Formula; Case; Theory; Remark; Result
N-doped SiGe (F-43m, 6.25% of Si sites substituted, 1.5×10²¹ cm⁻³); chemically ordered alloy, periodic neutral impurities, r2SCAN lattice of the undoped host, spin-orbit coupling neglected; HSE06 on r2SCAN geometries; "not checked against measurements; its carriers are neither clearly free nor bound"; "M_tot per dopant 0.49 Bohr magnetons; μ(N) 0.02 Bohr magnetons; spin moment on the atoms adjacent to N 0.09 Bohr magnetons"
4H-SiC (P63mc) with In on 2.78% of the C sites (1.3×10²¹ cm⁻³); periodic array of neutral dopants, site beside 4 Si (hexagonal), at the undoped r2SCAN lattice, site symmetry 3m, no spin-orbit coupling; LAK on r2SCAN geometries; "not checked against measurements; another form is close in energy, and other methods may prefer it"; "M_tot per dopant 0.98 Bohr magnetons; μ(In) 0.28 Bohr magnetons; spin moment on the atoms adjacent to In 0.18 Bohr magnetons"
3C-SiC (F-43m) with In on 3.12% of the Si sites (1.5×10²¹ cm⁻³); periodic array of neutral dopants, at the undoped r2SCAN lattice, no spin-orbit coupling; TASK on r2SCAN geometries; "not checked against measurements; its carriers are neither clearly free nor bound"; "M_tot per dopant 0.69 Bohr magnetons; μ(In) 0.05 Bohr magnetons; spin moment on the atoms adjacent to In 0.18 Bohr magnetons"
C-doped InP (F-43m, 6.25% of In sites substituted, 1.2×10²¹ cm⁻³); periodic array of neutral dopants, at the undoped r2SCAN+rVV10 lattice, site symmetry 3m, no spin-orbit coupling; r2SCAN; "not checked against measurements; another form is close in energy, and other methods may prefer it"; "M_tot per dopant 1 Bohr magnetons; μ(C) 0.33 Bohr magnetons; spin moment on the atoms adjacent to C 0.03 Bohr magnetons"
boron-doped 4H-SiC (P6_3mc) with [B_C] = 7.6×10²⁰ cm⁻³ (1.56% of that sublattice); periodic array of neutral dopants, site beside 4 Si (quasi-cubic), at the undoped r2SCAN lattice, site symmetry 3m; r2SCAN; "not checked against measurements; another form is close in energy, and other methods may prefer it; the moment in the relaxation may come from a coarse k-mesh"; M_tot per dopant 0.44 Bohr magnetons
nitrogen-doped Si₃Ge (P-4m2) with [N_Si] = 1.5×10²¹ cm⁻³ (4.17% of that sublattice); ordered alloy, periodic array of neutral dopants, site beside 4 Si, at the undoped r2SCAN lattice, site symmetry m, no spin-orbit coupling; HSE06 on r2SCAN geometries; "not checked against measurements; another form is close in energy, and other methods may prefer it"; "M_tot per dopant 1 Bohr magnetons; μ(N) 0.05 Bohr magnetons; spin moment on the atoms adjacent to N 0.23 Bohr magnetons"
3C-SiC (F-43m) at a substitutional In doping level of 4.5×10²⁰/cm³ (0.926% of C sites); periodic dopants in the neutral charge state, lattice vectors of the r2SCAN-relaxed undoped host, spin-orbit effects omitted; r2SCAN; not checked against measurements; "M_tot per dopant 1 Bohr magnetons; μ(In) 0.21 Bohr magnetons; spin moment on the atoms adjacent to In 0.18 Bohr magnetons"
W-doped InGaZnO₄ (R3m, 6.25% of In sites, 7.7×10²⁰ cm⁻³); crystal with Ga and Zn in separate layers, periodic array of neutral dopants, at the undoped r2SCAN lattice, site symmetry 3m, no spin-orbit coupling; r2SCAN; "not checked against measurements; dopant states pin the Fermi level, so the carrier count is an estimate"; "M_tot per dopant 2.38 Bohr magnetons; μ(W) 1.82 Bohr magnetons; spin moment on the atoms adjacent to W 0.01 Bohr magnetons"
GaN:Ge (P6₃mc) with [Ge] = 6.1×10²⁰ cm⁻³ (1.39% of N sites); periodic dopants in the neutral charge state, lattice vectors of the r2SCAN-relaxed undoped host, spin-orbit effects omitted; r2SCAN; not checked against measurements; "M_tot per dopant 1 Bohr magnetons; μ(Ge) 0.25 Bohr magnetons; spin moment on the atoms adjacent to Ge 0.15 Bohr magnetons"
ZnO:Mo (P6₃mc) with [Mo] = 8.8×10²⁰ cm⁻³ (2.08% of Zn sites); periodic dopants in the neutral charge state, lattice vectors of the r2SCAN-relaxed undoped host, spin-orbit effects omitted; TASK on r2SCAN geometries; not checked against measurements; "M_tot per dopant 2.27 Bohr magnetons; μ(Mo) 1.90 Bohr magnetons; spin moment on the atoms adjacent to Mo 0.04 Bohr magnetons"
carbon-doped InP (F-43m) with a dopant concentration of 7.3×10²⁰ atoms/cm³ (3.7% of the indium replaced); periodic array of neutral dopants, at the undoped r2SCAN+rVV10 lattice, site symmetry 3m, no spin-orbit coupling; LAK on r2SCAN geometries; "not checked against measurements; another form is close in energy, and other methods may prefer it"; "M_tot per dopant 1 Bohr magnetons; μ(C) 0.35 Bohr magnetons; spin moment on the atoms adjacent to C 0.00 Bohr magnetons"